Calculated properties

1. LaY7O12 [I212121]: r2SCAN maximum TSM electromechanical coupling k² 0.1 %, maximum effective transverse piezoelectric coefficient e_31,f 0.07 C/m2, energy harvesting figure of merit in the optimum orientation 0 GPa
2. Y6ZnGe2S14 [P3]: r2SCAN maximum TSM electromechanical coupling k² 30.5 %, maximum effective transverse piezoelectric coefficient e_31,f 2.07 C/m2, energy harvesting figure of merit in the optimum orientation 17.4 GPa
3. HgBeTe2 [I-42d, No. 122]: r²SCAN+rVV10 and r²SCAN maximum TSM electromechanical coupling k² 0.5 %, maximum effective transverse piezoelectric coefficient e_31,f 0.15 C/m2, energy harvesting figure of merit in the optimum orientation 0.2 GPa
4. GaAlTe2 [P-6m2, No. 187]: r²SCAN+rVV10 and r²SCAN maximum TSM electromechanical coupling k² 0.4 %, maximum effective transverse piezoelectric coefficient e_31,f 0.13 C/m2, energy harvesting figure of merit in the optimum orientation 0.19 GPa
5. lanthanum calcium oxyborate (Ca4LaO(BO3)3) [Cm, No. 8]: r2SCAN maximum TSM electromechanical coupling k² 12.3 %, maximum effective transverse piezoelectric coefficient e_31,f 0.84 C/m2, energy harvesting figure of merit in the optimum orientation 5.8 GPa
6. Ba2MnSe2F2 [P-4m2, No. 115]: r²SCAN and HSE06 maximum TSM electromechanical coupling k² 0.2 %, maximum effective transverse piezoelectric coefficient e_31,f 0.11 C/m2, energy harvesting figure of merit in the optimum orientation 0.12 GPa
7. ferroelectric sodium nitrite: r2SCAN maximum TSM electromechanical coupling k² 6.5 %, maximum effective transverse piezoelectric coefficient e_31,f 0.22 C/m2, energy harvesting figure of merit in the optimum orientation 1.4 GPa
8. cobalt orthovanadate (Co3V2O8) [Cmc21, No. 36]: r²SCAN+U and HSE06 maximum TSM electromechanical coupling k² 0.1 %, maximum effective transverse piezoelectric coefficient e_31,f 0.10 C/m2, energy harvesting figure of merit in the optimum orientation 0.1 GPa